Simulation summary

| Formula | Symmetry | Method | Rigidity modulus [GPa] | Young modulus [GPa] |
|---|---|---|---|---|
| Cs2Cd3Te4 | Ibam, no. 72 | r2SCAN+rVV10 | 10 | 26 |
| Cu3Sn2Sb | P63/mmc | r2SCAN+rVV10 | 36 | 96 |
| AgIn2MoS2 | P-6m2, no. 187 | r2SCAN+rVV10 | 14 | 38 |
| MoNS | R-3m, no. 166 | r2SCAN+rVV10 | 48 | 121 |
| WMoS4 | R3m, no. 160 | r2SCAN+rVV10 | 40 | 99 |
| Ca2AgNi2V2O8(AsO4) | Ibca, no. 73 | r2SCAN+U | 53 | 138 |
| PbCeN | P4/nmm, no. 129 | r²SCAN | 27 | 71 |
| KAsP2O7 | P21/c | r²SCAN | 10 | 27 |